According to HSE06, F on N's site in a stack of monoclinic HfO2(010) between TiN(001) electrodes (in the electrode's outer plane at interface 1, at a site bonded to 5 Ti, 9.4×10¹³ per cm²) (remark: one site in one model) has a Bader charge of the F atom of -0.89 e.

At the r2SCAN level, F_i in anatase titania (space group I41/amd) (remark: the guest may have taken a host atom's site) shows a Bader charge of the F atom (defect charge +2) of -0.76 e and a Bader charge of the F atom (defect charge +1) of -0.77 e.

At the r2SCAN level, interstitial F in HfZrO4 (space group P-1) (an ordered alloy) (remark: the guest may have taken a host atom's site) shows a Bader charge of the F atom (defect charge +1) of -0.80 e.

At the r2SCAN level, F_i in cubic STO shows a Bader charge of the F atom (defect charge +1) of -0.82 e and a Bader charge of the F atom (defect charge -1) of -0.79 e.

At the r2SCAN level, interstitial F in rhombohedral BaTiO3 (space group R3m) shows a Bader charge of the F atom (defect charge +1) of -0.81 e and a Bader charge of the F atom (defect charge -1) of -0.78 e.

According to HSE06, F-for-N substitution in a monoclinic ZrO2(010) stack with TiN(001) electrodes on both sides and 5.5 extra O per nm² (in the interfacial atomic layer of the electrode at interface 1, 5 Ti nearest neighbours, areal density 9.2×10¹³ cm⁻²) (remark: one site in one model) has a Bader charge of the F atom of -0.87 e.

At the r2SCAN level, interstitial F in diamond cubic Si (space group Fd-3m) (remark: may be far off, from a poor partition) shows a Bader charge of the F atom (defect charge +1) of -0.97 e and a Bader charge of the F atom (defect charge -1) of -0.86 e.

At the r2SCAN level, F_i in alpha-quartz germania shows a Bader charge of the F atom (defect charge +1) of -0.71 e, a Bader charge of the F atom (defect charge 0) of -0.64 e and a Bader charge of the F atom (defect charge -1) of -0.77 e.

At the LAK level, N-site F in the TiN(111)/o-phase Hf0.5Zr0.5O2/TiN(111) capacitor enriched in O by 5.6 atoms/nm² (located in the electrode at a distance of 1.0 Å from interface #1, CN = 6 (Ti), areal concentration 6.3×10¹³ cm⁻²) (remark: one site in one model) shows a Bader charge of the F atom of -0.90 e.

According to r2SCAN+rVV10, F_i in rhombohedral antimony(III) telluride has a Bader charge of the F atom (defect charge -1) of -0.80 e.

According to r2SCAN+rVV10, F_S in wurtzite cadmium sulphide has a Bader charge of the F atom (defect charge +1) of -0.79 e and a Bader charge of the F atom (defect charge -1) of -0.81 e.

According to LAK, F_i in the Ru(0001)/a-SiO2/Ru(0001) stack with 1.1 excess O per nm² (interface 2, 3.5 Å on the electrode side, density per area 10.5×10¹³ cm⁻²) (remark: one site in one model) has a Bader charge of the F atom of -0.71 e.

At the r2SCAN level, F_O in Si2ON2 (disilicon dinitride oxide) (space group Cmc21) shows a Bader charge of the F atom (defect charge +1) of -0.93 e and a Bader charge of the F atom (defect charge -1) of -0.89 e.

According to r2SCAN, F_i in ZnInGaO4 (indium gallium zinc oxide) (space group R3m) has a Bader charge of the F atom (defect charge -1) of -0.81 e.

At the r2SCAN level, F_i in corundum-type gallium(III) oxide shows a Bader charge of the F atom (defect charge +3) of -0.77 e, a Bader charge of the F atom (defect charge +1) of -0.79 e and a Bader charge of the F atom (defect charge -1) of -0.81 e.

According to r2SCAN, F_As in GaAs (gallium(III) arsenide) has a Bader charge of the F atom (defect charge +2) of -0.79 e and a Bader charge of the F atom (defect charge 0) of -0.83 e.